1. initially bare (100) surface of TiN after N→O exchange of 11.2 per nm², lateral cell area of 0.71 nm²: r2SCAN+rVV10 (remark: from a provisional projection; the slab may be too thin) back-bond strength as mean ICOHP before modification, Ti–N bonds that stay intact at surface Ti bonding to 1 added O -3.13 eV, mean ICOHP of the intact Ti–N back bonds after modification, for surface Ti bonded to 1 added O -3.17 eV
2. AlN(10-10), with one F on each top Al and one H on each top N, after adsorbing 8.6 HF per nm², lateral cell area of 0.93 nm²: r2SCAN+rVV10 (remark: a rebuilt layer, which a real surface needn't reach; from a provisional projection) average ICOHP of uncleaved aluminum–nitrogen back bonds before the surface is modified (raised surface Al with 2 added F attached) -5.48 eV, average ICOHP(Al–N) after modification over the back bonds that remain intact for a lifted surface Al bound to 2 added F -4.27 eV
3. (10-10)-oriented β-Si3N4 with HCl adsorbed on its bare surface to an areal density of 0.8 nm⁻², lateral cell area of 1.32 nm²: r2SCAN+rVV10 (remark: a rebuilt layer, which a real surface needn't reach; from a provisional projection) back-bond strength as mean ICOHP before modification, Si–N bonds that stay intact at surface Si bonding to 1 added Cl -9.75 eV, mean ICOHP of the intact Si–N back bonds after modification, for surface Si bonded to 1 added Cl -8.10 eV
4. GaN(0001), with OH on three in four of the top Ga atoms and H2O on the rest, after adsorbing 1.9 HCl per nm², 1.05 nm² cell: r2SCAN+rVV10 (remark: a rebuilt layer, which a real surface needn't reach; from a provisional projection; the polar slab has an unscreened field; the starting surface has a lower form) back-bond strength as mean ICOHP before modification, Ga–N bonds that stay intact at surface Ga bonding to 1 added Cl -5.61 eV, mean ICOHP of the intact Ga–N back bonds after modification, for surface Ga bonded to 1 added Cl -5.65 eV